Co2FeAl (Fm-3m, cubic) was studied in CHGNet 0.3.0 (machine-learned potential), where its volume equals 11.6 Å³ per atom.

Within PBE+D3, CdI2-type magnesium bromide ((0001) biaxial strain, ε = +1%) is found to have a static permittivity of 6.6.